Calculated properties

| Formula | Case | Theory | Remark | Result |
|---|---|---|---|---|
| CH$_3$CH(CH$_3$)NCHCO* dissociation into CH$_3$CH(CH$_3$)NCH* and CO* on Ni(111) | - | rev-vdW-DF2 | not checked against measurements | ΔE$_{rxn}$ (species adsorbed separately) -0.95 eV |
| a-Ta$_2$O$_5$ (4.7 OH/nm²) | reaction O-H* + Ru(EtCp)2 → O-Ru(EtCp)* + EtCpH (Ru(EtCp)2 = bis(ethylcyclopentadienyl)ruthenium) at a full inhibitor layer of trimethoxy(propyl)silane (bound by Si(nPr)(OMe)3 + H* → SiC5H13O2* + CH4O; 1.6 per nm²), 1.27 nm² supercell | r2SCAN+rVV10 | not checked against measurements; one patch of a glass that a learned potential made; the separated products may be too high; the slab has a lower form | reaction energy to the fully separated products, referenced to the separated reactants 1.63 eV |
| amorphous Al2O3 with 7.2 OH per nm² | reaction [C8H17S]* + MoCl5 → Cl* + [C8H17S]MoCl4 at a full inhibitor layer of 1-octanethiol (bound by OctSH + OH* → C8H17S* + H2O; 4.5 per nm²), less one molecule per cell,, 1.11 nm² cell | r2SCAN+rVV10 | not checked against measurements; one patch of a glass that a learned potential made; the slab has a lower form | reaction energy to the fully separated products, referenced to the separated reactants -0.29 eV |
| TiN(111), with a full layer of O in the places of the next N, and H on one O in three | reaction O-H* + Ru(tmm)(CO)3 → O-Ru(CO)3(tmm·H)* (Ru(tmm)(CO)3 = tricarbonyl(trimethylenemethane)ruthenium) at a full inhibitor layer of trimethoxy(propyl)silane (bound by Si(nPr)(OMe)3 + H* → SiC5H13O2* + CH4O; 1.8 per nm²), 1.62 nm² cell | rev-vdW-DF2//r2SCAN+rVV10 | not checked against measurements | energy change of reaction from isolated reactants to adsorbed products 1.04 eV |
| bond scission in SiCl$_2$CH$_3$* giving CH$_3$* and SiCl$_2$* on C49-TiSi$_2$(021) terminated by Si atoms (lattice constants a < c < b) | - | rev-vdW-DF2 | not checked against measurements | ΔE$_{rxn}$ (species adsorbed separately) -0.24 eV |
| splitting of surface-bound Zn(C$_2$H$_5$) into one zinc adatom and adsorbed C$_2$H$_5$ on the (111) face of rhodium | - | r2SCAN+rVV10//rev-vdW-DF2 | this method puts whole depositions too far uphill; the slab's lower magnetic state isn't used | ΔE$_{rxn}$ (species adsorbed separately) -0.15 eV |
| β-Si$_3$N$_4$(0001) with 6.0 × 10¹⁴ cm⁻² OH and 6.0 × 10¹⁴ cm⁻² NH | reaction O-H* + Ru(EtCp)(NC4H4) → O-Ru(EtCp)* + pyrrole (Ru(EtCp)(NC4H4) = (ethylcyclopentadienyl)(pyrrolyl)ruthenium), 1.50 nm² supercell | HSE06-D3(BJ)//r2SCAN+rVV10 | not checked against measurements; the slab has a lower form | energy change of reaction from isolated reactants to adsorbed products -0.19 eV; reaction energy to the fully separated products, referenced to the separated reactants 0.88 eV; E$_{des}$ of the gaseous product 1.08 eV |
| surface step TaI$_5$* + Al* ⟶ TaI$_4$* + AlI* on Al$_3$Ta(110) terminated by Al | - | r2SCAN+rVV10//rev-vdW-DF2 | this method puts whole depositions too far uphill; the surface itself rearranges | ΔE$_{rxn}$ (species adsorbed separately) -0.89 eV |
| Si(100)-2×1 with the dangling bond of every dimer atom saturated by one H | etch step F2(g) → F (on a further Si and a further Si) + F (on a further Si), with the surface's Si-Si and Si-Si parted (the first reaction of F2 near the Si-O back bond of (*O)(*Si)(*SiH)SiH; O inserted in one of its back bonds), 1.18 nm² surface cell | r2SCAN+rVV10 | not checked against measurements | E(product) − E(separated reactants) -5.45 eV |
| *CoI$_2$ → *CoI + *I over Co(0001) | - | r2SCAN+rVV10//rev-vdW-DF2 | this method puts whole depositions too far uphill | ΔE$_{rxn}$ (species adsorbed separately) 0.02 eV |
| a-SiO$_2$ | reaction Si-O + H2 → Si-H + H-O of one molecule with one Si-O bond, single typical site: bond length 1.63 Å, Si under attack with 4 O neighbors, departing O with 2 Si neighbors and a bond angle of 142° | PBE0-D3(BJ) on r2SCAN+rVV10 geometries | the same calculation in r2SCAN+rVV10 missed its lab check on reaction energies; a learned potential made the glass | energy of the product minus that of the free molecule plus the empty glass 1.29 eV |
| dissociation of adsorbed BH$_3$ into adsorbed BH$_2$ and H on O-precovered Mo(110) (10.7 O atoms per nm²) | surface cell area 1.12 nm² | rev-vdW-DF2 | not checked against measurements; the layer rearranges into a higher form than its reference, and a lower one may exist; the layer rearranges into a lower form than its reference; the layer has a lower arrangement that the search missed | ΔE$_{rxn}$ (species adsorbed separately) -0.34 eV |
| clean ruthenium (0001) surface | reaction [C5H7O2]* + CoCp(CO)2 → [C5H7O2]Co(C5H5)(CO)* + CO (CoCp(CO)2 = dicarbonyl(cyclopentadienyl)cobalt) at a full inhibitor layer of acetylacetone (enol) (bound by Hacac → C5H7O2* + ½ H2; 2.5 per nm²), 1.57 nm² supercell | optB88-vdW//r2SCAN+rVV10 | not checked against measurements | energy change of reaction from isolated reactants to adsorbed products 1.22 eV; reaction energy to the fully separated products, referenced to the separated reactants 1.37 eV |
| surface reaction Al(Me-amd)Cl(ads) → Al(Me-amd)(ads) + Cl(ads) on NiAl(110) with mixed Al/Ni termination | Me-amd: N,N'-dimethylacetamidinate | rev-vdW-DF2 | this method puts whole depositions too far uphill | ΔE$_{rxn}$ (species adsorbed separately) 0.57 eV |
| *CH$_2$C(CH$_2$)NH$_2$ → *CH$_2$C(CH$_2$)NH + *H on theta-CuAl$_2$(001) (Al-terminated) | - | rev-vdW-DF2 | not checked against measurements; the surface itself rearranges | ΔE$_{rxn}$ (species adsorbed separately) -0.60 eV |
| clean tungsten (110) surface | reaction HfI4 → HfI3* + I*, 1.13 nm² supercell | r2SCAN+rVV10 | not checked against measurements; other bonds change too | energy change of reaction from isolated reactants to adsorbed products -5.50 eV |
| amorphous SiBCN containing 8 atomic percent hydrogen (modeled as Si$_{28}$B$_{24}$N$_{54}$C$_8$H$_{10}$) | reaction Si-N + NH3 → Si-NH2 + H-N of one molecule with one Si-N bond, lowest among the bonds of this kind examined | r2SCAN on r2SCAN+rVV10 geometries | the same calculation in r2SCAN+rVV10 missed its lab check on reaction energies; the glass is a bond-switching model; this glass's gap and easiest reactions may be those of defects | energy of the product minus that of the free molecule plus the empty glass -1.48 eV |
| acetylacetonate detachment step on Al–Rh-terminated RhAl(110) (Al(CH$_3$CH(CH$_2$)CH$_3$)2(acac)* → Al(CH$_3$CH(CH$_2$)CH$_3$)2* + acac*) | acac: acetylacetonate | RPBE//rev-vdW-DF2 | this method puts whole depositions too far uphill | ΔE$_{rxn}$ (species adsorbed separately) 0.30 eV |
| a-La$_2$Si$_2$O$_7$ | reaction La-O + H2O → La-OH + H-O of one molecule with one La-O bond, one representative scissile bond (2.43 Å), attacked La centre bound to 8 O, leaving-group O bound to 1 Si and 2 La at 108° and 157° to the scissile bond | rev-vdW-DF2 on r2SCAN+rVV10 geometries | the same calculation in r2SCAN+rVV10 missed its lab check on reaction energies; a learned potential made the glass; other bonds change too; the search is unsure in glasses with a metal | energy of the product minus that of the free molecule plus the empty glass -0.15 eV |
| reaction Al(N(CH3)2)2(CH3)* → Al(N(CH3)2)(CH3)* + N(CH3)2* on Al-terminated Al3Ti(110) | - | r2SCAN+rVV10//rev-vdW-DF2 | this method puts whole depositions too far uphill | ΔE$_{rxn}$ (species adsorbed separately) -0.02 eV |
| the reaction H2* + I* → HI* + H* on Cu(111) | - | r2SCAN+rVV10//rev-vdW-DF2 | not checked against measurements | ΔE$_{rxn}$ (species adsorbed separately) 1.26 eV |
| cyclo[C(CH$_3$)(O)CHCHCHCH]* → CH$_3$C(O)CHCHCHCH* on Ir(211) | - | r2SCAN+rVV10//rev-vdW-DF2 | not checked against measurements | ΔE$_{rxn}$ (species adsorbed separately) -0.14 eV |
| cyclo[CH(SiCl$_2$)CHCHCHCH]* → cyclo[CH(SiCl)CHCHCHCH]* + Cl* on the Si-terminated (10$\bar{1}$2) surface of NbSi$_2$ | - | r2SCAN+rVV10//rev-vdW-DF2 | not checked against measurements | ΔE$_{rxn}$ (species adsorbed separately) -0.27 eV |
| clean monoclinic HfO$_2$($\bar{1}$11) | reaction HfCl3* → HfCl2* + Cl* (further dissociation; following HfCl4 → HfCl3* + Cl*; the grafted Hf is bonded to two O of the surface), 1.31 nm² surface cell | rev-vdW-DF2//r2SCAN+rVV10 | not checked against measurements; the initial surface has a lower form | reaction energy (negative = exothermic) 0.39 eV; energy of reaction to the product, lowest-energy site found 0.27 eV |